r²SCAN+rVV10 predicts that orthorhombic In₄SnTe₇ (Pmn2₁) has an electron DOS effective mass of 0.53 m0, a conduction-band effective DOS at 300 K of 9.7e+18 cm⁻³, an E_CB2 − E_CB1 of 0.19 eV, a hole effective mass mp* of 1.2 m0, a mdh* of 2.0 m0 and an effective density of states for holes at T = 300 K of 7.3e+19 cm⁻³.

r²SCAN+U predicts that orthorhombic Rb₃Co(NO₃)Cl₄ (Pnma) has an electron DOS effective mass of 18 m0, a conduction-band effective DOS at 300 K of 2e+21 cm⁻³, a CB1–CB2 separation within the CBM spin channel of 0.00 eV, a hole effective mass mp* of 8.6 m0, a mdh* of 12 m0 and an effective density of states for holes at T = 300 K of 9.9e+20 cm⁻³.

r²SCAN predicts that monoclinic Ca₂OBrF (C2/m) has an electron DOS effective mass of 0.45 m0, a conduction-band effective DOS at 300 K of 7.7e+18 cm⁻³, an E_CB2 − E_CB1 of 1.56 eV, a hole effective mass mp* of 8.9 m0, a mdh* of 15 m0 and an effective density of states for holes at T = 300 K of 1.5e+21 cm⁻³.

r²SCAN+rVV10 predicts that triclinic C₁₃H₁₃N₅O (P1̄) has an electron DOS effective mass of 5.2 m0, a conduction-band effective DOS at 300 K of 3e+20 cm⁻³, an E_CB2 − E_CB1 of 0.08 eV, a hole effective mass mp* of 8.2 m0, a mdh* of 8.5 m0 and an effective density of states for holes at T = 300 K of 6.2e+20 cm⁻³.

r²SCAN+rVV10 gives Ba2AgNpS5 (Cmc21) an electron DOS effective mass of 13 m0, a conduction-band effective DOS at 300 K of 1.1e+21 cm⁻³, a CB1–CB2 separation within the CBM spin channel of 0.00 eV, a hole effective mass mp* of 2.6 m0, a mdh* of 3.0 m0 and an effective density of states for holes at T = 300 K of 1.3e+20 cm⁻³.

r²SCAN+rVV10 predicts that monoclinic Rb₂SnSeS₂ (C2/m) has an electron DOS effective mass of 0.44 m0, a conduction-band effective DOS at 300 K of 7.4e+18 cm⁻³, an E_CB2 − E_CB1 of 0.21 eV, a hole effective mass mp* of 2.1 m0, a mdh* of 2.6 m0 and an effective density of states for holes at T = 300 K of 1.1e+20 cm⁻³.

r²SCAN+rVV10 predicts that trigonal LiTlHfCl₆ (P3̄1c) has an electron DOS effective mass of 3.0 m0, a conduction-band effective DOS at 300 K of 1.3e+20 cm⁻³, an E_CB2 − E_CB1 of 0.07 eV, a hole effective mass mp* of 0.80 m0, a mdh* of 0.79 m0 and an effective density of states for holes at T = 300 K of 1.7e+19 cm⁻³.

r²SCAN+rVV10 gives monoclinic In₅ICl₄ (C2/m) an electron DOS effective mass of 0.57 m0, a conduction-band effective DOS at 300 K of 1.1e+19 cm⁻³, an E_CB2 − E_CB1 of 0.69 eV, a hole effective mass mp* of 0.34 m0, a mdh* of 0.53 m0 and an effective density of states for holes at T = 300 K of 9.7e+18 cm⁻³.

r²SCAN+rVV10 predicts that K2InAlSe4 (I-4) has an electron DOS effective mass of 0.31 m0, a conduction-band effective DOS at 300 K of 4.4e+18 cm⁻³, an E_CB2 − E_CB1 of 1.63 eV, a hole effective mass mp* of 0.82 m0, a mdh* of 0.84 m0 and an effective density of states for holes at T = 300 K of 1.9e+19 cm⁻³.

r²SCAN+U predicts that triclinic PbU₃O₈ (P1̄) has an electron DOS effective mass of 9.5 m0, a conduction-band effective DOS at 300 K of 7.4e+20 cm⁻³, a CB1–CB2 separation within the CBM spin channel of 0.00 eV, a separation between the spin-up and spin-down conduction band minima of 0.41 eV, a hole effective mass mp* of 5.7 m0 and a mdh* of 4.0 m0.

r²SCAN+rVV10 gives cubic Rb₂MgGeCl₆ (Fm3̄m) an electron DOS effective mass of 1.2 m0, a conduction-band effective DOS at 300 K of 3.1e+19 cm⁻³, an E_CB2 − E_CB1 of 1.37 eV, a hole effective mass mp* of 1.5 m0, a mdh* of 7.2 m0 and an effective density of states for holes at T = 300 K of 4.8e+20 cm⁻³.

r²SCAN predicts that monoclinic K(H₃PO₄)(H₂PO₄) (P2₁/c) has an electron DOS effective mass of 0.54 m0, a conduction-band effective DOS at 300 K of 9.9e+18 cm⁻³, an E_CB2 − E_CB1 of 1.20 eV, a hole effective mass mp* of 12 m0, a mdh* of 12 m0 and an effective density of states for holes at T = 300 K of 1.1e+21 cm⁻³.